Computed values

dried amorphous SiO2, with strained, exposed Si and 1.4 free OH per nm², GeCl4 adsorbed, 1.45 nm² cell by r2SCAN+rVV10 (remark: not checked against measurements; one patch of a glass that a learned potential made; the slab has a lower form) => molecular adsorption energy (negative if bound) -0.57 eV